## bare (11-20) face of 4H-SiC, C atom (in CH3In; bonded to 3 H and In) of reacted InMe3 (split into CH3In (on C and Si), CH3 (on Si) and CH3 (on C)), coverage 0.93 per nm²
r2SCAN on r2SCAN+rVV10 geometries results
remark: other products may be lower
Bader charge of C (ground state): -0.37 e
Bader charge of C (with the core hole, counting its charge): -1.20 e
adsorbate's gain of Bader electrons with the core hole (which overstates the charge transfer): 0.43

## α-cristobalite-type SiO2(101) with a surface OCH3 concentration of 4.9 × 10¹⁸ m⁻², C atom (in C2H5S; bonded to 2 H, C and S) of reacted EtSH (split into C3H8S (with CH3 from the slab, with no bond to the surface) and H (on O)), coverage 0.61 per nm²
r2SCAN on r2SCAN+rVV10 geometries results
remark: other products may be lower
Bader charge of C (ground state): -0.10 e
Bader charge of C (with the core hole, counting its charge): -1.08 e
adsorbate's gain of Bader electrons with the core hole (which overstates the charge transfer): 0.20